Calculated properties

We ran RPBE ΔSCF on r2SCAN+rVV10 geometries on a surface Mo atom (bonded to O and 10 Mo, and to O of the adsorbate; 1.1 Å below the adsorbate-free surface's top heavy atom; one of 2 alike) beside intact adsorbed OH on Mo(110), with half a layer of O in threefold hollows (2×1) (coverage 0.89 per nm²) and found that its E<sub>B</sub>(Mo 3d5/2) (E<sub>F</sub> = 0, calibrated to one experimental line) is 228.10 eV and its ΔE<sub>B</sub>(Mo 3d5/2) relative to the substrate line is 0.20 eV.